Q: What does LDA give for the (100) surface plane of Ge2SiC (Pmn2_1, #31) (6.2 Å slab) (remark: doubtful: it includes the strain energy of another functional's geometry)?
A: The surface energy γ is 1.49 J m-2.

Task: estimate the PBEsol result for the (0001) surface plane of hcp Cu (P6_3/mmc, #194) (4.1 Å slab).
Answer: surface energy γ 1.60 J m-2
As measured, Cu (Fm-3m) has a mean surface energy of 1.73 J/m² (at high temperature, zero creep).